Calculated properties

H atom loss from gaseous TaH2F to form TaHF by B2GP-PLYP-D3(BJ)//ωB97X-D3(BJ) (remark: not checked against measurements; a ground state's spin is unsure) => bond dissociation energy at 0 K 3.28 eV
HfZrO4 [Pc], Ta on Hf's site, polar orthorhombic phase, Hf and Zr in alternate (001) planes, charge +1, atom: O with 1 Ta at 1.93 Å, 1 Hf at 2.22 Å and 1 Zr at 2.27 Å, 1.9 Å from the defect by PBEsol ΔSCF on r²SCAN geometries (remark: such values missed their lab check) => core-level O 1s binding-energy shift (relative to the same site in the perfect crystal) 0.54 eV, core-level O 1s binding-energy shift (relative to the mean over O's sites in the perfect crystal) 0.31 eV
amorphous multicomponent oxide with In, Ga and Zn cations in a mole ratio of 1:1:4, O atom (bonded to 1 In and 3 Zn at 1.99 to 2.18 Å), defect-free, quenched sample 4 by LAK on r²SCAN geometries (remark: such values missed their lab check; a learned potential made the glass) => quadrupole coupling C_Q of ¹⁷O -1.97 MHz
4-layer stack of InSe in AbbA BccB CaaC AbbA stacking, sites lettered from the bottom, anions in capitals, doped by two symmetric gates, carriers at 300 K, atoms held fixed, steps are vacuum above minus below, each extrapolated to the plane midway between the outermost atoms by r²SCAN+rVV10 (remark: this method missed its lab check) => electrostatic potential step with 3×10¹³ electrons per cm² -15.3 mV
the reaction CH2OH* → CHOH* + H* on Si-terminated NbSi2(10-12) by harmonic transition-state theory on RPBE//rev-vdW-DF2 (remark: the surface itself rearranges) => log10 of the backward rate constant in s⁻¹ (300 °C, per site at unit coverages) 9.4
Al at the (11-22)[1-100] symmetric tilt grain boundary in hcp Ru, substituting for Ru, 4.23 solute atoms per nm² by PBEsol + Landauer transport (remark: the same calculation in r2SCAN missed its lab check on pure metals' clean boundaries; may not be converged) => specific resistance added to the clean boundary's 0.235 fΩ m², specific resistance 0.629 fΩ m², mean electron reflection probability 51.2 %, Landauer conductance per area 0.8146 ×10¹⁵ S/m²
F-terminated amorphous Al2O3 (7.2 F nm⁻²), Si atom (bonded to 3 H and N) of intact adsorbed SiH3(NiPr2), coverage 0.90 per nm² by PBEsol ΔSCF on r²SCAN+rVV10 geometries (remark: its lab check passed, but had no case like this; one small patch, and a learned potential made the glass; the surface is metastable, as it has a lower form; a bond of the surface opens) => core-level Si 2p3/2 binding energy (from the vacuum level of the adsorbate-free surface, calibrated to one measured line) 107.69 eV
H-covered Si(001)-2×1, reaction GeCl2(g) + H* → GeHCl2* (insertion in a surface bond) at a surface Ge atom next to Ge, 2.36 nm² cell by transition-state theory on r²SCAN+rVV10 (remark: not checked against measurements) => log10 of the rate of crossing the barrier in s⁻¹ (from the gas at 1 Torr, per free site, 400 °C) -2.8, log10 of the rate of crossing the barrier in s⁻¹ (from the gas at 1 Torr, per free site, 600 °C) -1.8, log10 of the rate of crossing the barrier in s⁻¹ (from the gas at 1 Torr, per free site, 800 °C) -1.1, log10 of the rate of crossing the barrier in s⁻¹ (from the gas at 1 Torr, per free site, 1000 °C) -0.6, log10 of the rate constant of crossing the barrier in s⁻¹ (from the adsorbed state, 400 °C) 4.1, log10 of the rate constant of crossing the barrier in s⁻¹ (from the adsorbed state, 600 °C) 6.1